{"compound": "amorphous phase of InGaZnO₄ (270 K/ps quench)", "system": "Zn atom (bonded to 5 O; 3.88 Å from the defect) at interstitial H (charge -1; as H on metal; nearest metals Ga at 1.5 Å, Zn at 2.5 Å, In at 2.6 Å, Zn at 2.9 Å and In at 3.3 Å)", "method": "r2SCAN", "remark": "not checked against measurements; a learned potential made the glass; usually not the lowest form at this charge; without the cell's charged background, about 0.2 eV higher per unit of positive charge; with the core hole its sign may differ", "initial-state contribution to the Zn 1s binding energy shift from the average over Zn atoms in the defect-free film [eV]": -0.35, "Zn 1s binding energy shift in the initial-state approximation, relative to the same atom without the defect [eV]": -0.16}